First-principles data

We ran a fit to the RPA's screening (on r2SCAN's bands) on F4LaO2Ta in I4/m and found that its range-separation parameter is 1.36 Å⁻¹.